First-principles data

formula, symmetry, functional, result
LaIn2AlS6, C2/c, r2SCAN+rVV10, electron effective mass 0.78 m0
Zr2Mn12P7, P-6, DFT (r2SCAN), average Zr Bader charge 1.66 e; average Mn Bader charge 0.54 e; average P Bader charge -1.39 e
manganese disilicide, P4/mmm, DFT (r2SCAN), interband ε2 at 0.5 eV 2.9; interband ε2 at 0.75 eV 17; interband ε2 at 1 eV 14; interband ε2 at 1.25 eV 10; interband ε2 at 1.5 eV 9.0; interband ε2 at 2 eV 16
InIBr2, C2/m, r2SCAN + SOC, spin splitting ΔEVB 0.00 meV; spin-splitting parameter α of the valence band 0.00 eV Å; spin splitting of the conduction band 0.00 meV; conduction-band spin-splitting coefficient α 0.00 eV Å